With rev-vdW-DF2//r2SCAN+rVV10, we obtain for the reaction O-H* + HfCpCl3 → O-Hf(C5H5)Cl2* + HCl (HfCpCl3 = trichloro(cyclopentadienyl)hafnium) at a full inhibitor layer of acetic acid (bound by AcOH + OH* → C2H3O2* + H2O; 3.4 per nm²) on amorphous SiO2 with 4.1 OH per nm² (1.45 nm² cell) (remark: not checked against measurements; an unconfirmed saddle; one patch of a glass that a learned potential made; the slab has a lower form) an ETS relative to the separated reactants of 0.84 eV, an activation energy from the adsorbed state of 1.62 eV and a ΔE‡ shift of the TS level by the inhibitor (inhibited − uninhibited, best site on each) of 1.16 eV.